First-principles data

GaN(10-10), with one NH2 on each top Ga and one H on each top N, etch step *Ga + *NH2 + HF(g) + H2O(g) → *Ga-F + H2O(g) + NH3(g) (HF turning NH2 into NH3, with H2O as the proton's relay), 0.99 nm² cell; r2SCAN+rVV10 (remark: not checked against measurements; a better way to the gas may need less); desorption energy of both gaseous products 0.67 eV